First-principles data

Crystal  Case  Theory  Remark  Result
a shorted capacitor of monoclinic (P21/c) HfO2 (001) between Pt(110) electrodes  8 cation planes thick, clamped to the polar phase's lattice, twofold axis a along the polar phase's long axis, fcc Pt strained to fit the film, abrupt single-domain model  PBEsol on r²SCAN+rVV10 geometries  not checked against measurements; the electrode is strained by up to 6.2%; an electrode reconstructed; an electrode reconstructed in the reference capacitor  energy relative to the same capacitor with a polar film -43 meV per formula unit; part of the energy relative to the polar capacitor that comes from the two interfaces and the field 0.10 J/m²
Ir(110)/ZrO<sub>2</sub>(100)/Ir(110) heterostructure in short circuit with ZrO<sub>2</sub> in the P42/nmc phase  d = 8 cation planes, strain-clamped to the polar phase, pseudocubic (pc) setting, in-plane 4-fold axis along the polar phase's long axis, fcc Ir coherently strained to it, sharp single-domain model  LDA on r²SCAN+rVV10 geometries  not checked against measurements  energy relative to the same capacitor with a polar film 39 meV per formula unit; part of the energy relative to the polar capacitor that comes from the two interfaces and the field 0.06 J/m²
shorted capacitor of monoclinic (P21/c) HfO<sub>2</sub> (001) between O-ended IrO<sub>2</sub>(100) electrodes  8 cation planes thick, clamped to the polar phase's lattice, twofold axis a along the polar phase's long axis, rutile IrO2 strained to fit the film, abrupt single-domain model  spin-polarized r²SCAN+rVV10 on geometries relaxed without spin  not checked against measurements; the electrode is strained by up to 5.1%; an electrode reconstructed; the reference film became distorted at an interface  energy relative to the same capacitor with a polar film 1 meV per formula unit
a shorted capacitor of tetragonal (P42/nmc) Hf0.5Zr0.5O2 (100) between Rh(110) electrodes  8 cation planes thick, ordered alloy, clamped to the polar phase's lattice, pseudocubic indices, fourfold axis in the plane along the polar phase's long axis, fcc Rh strained to fit the film, abrupt single-domain model  r²SCAN+rVV10  not checked against measurements; the film didn't stay uniform, so its phase and any polarization are only the starting ones  energy relative to the same capacitor with a polar film 71 meV per formula unit